glassy AlF₃, reaction Al(NH3)* + NH3(g) → Al(NH3)2* at a top Al atom (originally bonded to 5 F), simulation cell with a 1.39 nm² cross-section parallel to the surface by r²SCAN+rVV10 (remark: not checked against measurements; a state may be metastable; one site of one small amorphous model) -> energy of reaction for ligand uptake -1.14 eV
five-coordinate site of GaF₃(011̄2), reaction Ga* + THF(g) → Ga(THF)* at a top Ga atom (originally bonded to 5 F), simulation cell with a 2.01 nm² cross-section parallel to the surface by rev-vdW-DF2//r²SCAN+rVV10 (remark: not checked against measurements) -> energy of reaction for ligand uptake -1.64 eV
fluorinated m-ZrO₂(1̄11), F areal density 18.0 × 10¹⁴ cm⁻², reaction Zr(OiPr)3* + F* + iPrOH(g) → Zr(OiPr)4* + HF(g) at a top Zr atom (originally bonded to 6 F; already out on the surface, 6.4 Å from its lattice site), rebuilt surface structure, A_cell = 1.33 nm² by RPBE//r²SCAN+rVV10 (remark: not checked against measurements; includes a rearrangement of the surface; the surface has many rebuilt forms, and lower ones may exist; the surface is metastable, as it has a lower form) -> energy of reaction for ligand uptake 0.92 eV
amorphous ZrF4, reaction Zr(OCH3)3* + F* + Si(CH3)3(OCH3)(g) → Zr(OCH3)4* + SiF(CH3)3(g) at a top Zr atom (originally bonded to 6 F), 1.39 nm² cell by ωB97M-V//r²SCAN+rVV10 (remark: not checked against measurements; a state may be metastable; one site of one small amorphous model) -> energy of reaction for ligand uptake 0.14 eV